Computed values

Q: What does optB88-vdW//rev-vdW-DF2 give for the reaction CH3CHCH3* → CH3CCH3* + H* on Al-terminated γ-TiAl(110) (remark: the same calculation in rev-vdW-DF2 missed its lab check)?
A: The activation barrier relative to the adsorbed reactant is 1.18 eV.

Q: What does DFT (r2SCAN) give for fcc Cu(001) capped by fcc Ir(001) (listed from the bottom up, matched at 10:9 surface cells, strained by up to 1%, each crystal's close-packed rows turned from the last one's by 18°) (remark: an idealized interface)?
A: The vertical distance between the facing atomic planes of Cu below and Ir above is 1.86 Å and the min. interfacial d(Cu-Ir) (bottom Cu to top Ir) is 2.51 Å.

Q: What does RPBE on rescaled r2SCAN geometries give for a free-standing (111) nanofilm (thickness 2.2 nm) of metallic rhodium [Fm$\bar{3}$m, cubic] (10 atomic layers) (remark: functionals differ widely on its moments)?
A: The maximum atomic magnetic moment is 0.00 μ_B.

Task: estimate the r2SCAN+rVV10 result for F_O at the 180° domain wall on (100) in polar orthorhombic Hf$_{0.5}$Zr$_{0.5}$O$_2$ (space group Pca2_1) (with the tetragonal pattern reversed and the polar layers in register, cations ordered in planes that alternate along c, charge +1, defect at (0.25, 0.75, 0.25) of the non-polar parent's cell, 3-fold O site, one defect per 51 Å² of wall) (remark: not checked against measurements; uncorrected for its images' field, which can attract the wall).
Answer: trapping energy of the defect at the domain wall, positive if attractive 0.293 eV and magnitude of the energy change of the defect from one domain to the other 0.004 eV